## tetragonal NaLaVO4 (#129)
hybrid DFT (HSE06) results
calculated band gap: 2.92 eV

## orthorhombic PbThSe3 (#62)
hybrid DFT (HSE06) results
calculated band gap: 1.94 eV

## trigonal CuNF (#164)
r2SCAN+D4 results
calculated band gap: 1.76 eV

## orthorhombic Cs2PtAs2 (#63)
hybrid DFT (HSE06) results
calculated band gap: 1.42 eV

## trigonal Ta2N2Se (#164)
hybrid DFT (HSE06) results
calculated band gap: 0.00 eV

## Hf3GeO8 (I-42m)
hybrid DFT (HSE06) results
calculated band gap: 6.38 eV

## SrCuSi (P63/mmc)
DFT (PBEsol) results
calculated band gap: 0.00 eV

## cubic Er2CdS4 (#227)
DFT (r2SCAN) results
remark: 4f levels left out
calculated band gap: 1.58 eV
measured: band gap = 1.8 eV (spinel)

## tetragonal tungsten trioxide (#130)
hybrid DFT (HSE06) results
calculated band gap: 2.37 eV
measured: WO3 (monoclinic): band gap = 2.6 eV (approximate value)

## monoclinic ordered K0.5Na0.5N3 (#12)
r2SCAN+rVV10 results
calculated band gap: 4.64 eV

## tetragonal calcium amide (Ca(NH2)2) (#141)
an optimally tuned hybrid results
calculated band gap: 5.91 eV

## B19 AuCd (Pmma)
DFT (r2SCAN) results
calculated band gap: 0.00 eV